| compound | system | functional | remark | Fermi level below the valence band edge [eV] | Fermi level below the conduction band edge [eV] |
|---|---|---|---|---|---|
| bulk InAs (F-43m) in which Hg substitutes for 6.25% of the In (N_Hg = 1.1×10²¹ cm⁻³) | periodic array of neutral dopants, at the undoped r2SCAN+rVV10 lattice, no spin-orbit coupling | TASK on r²SCAN geometries | not checked against measurements | 0.261 | 0.782 |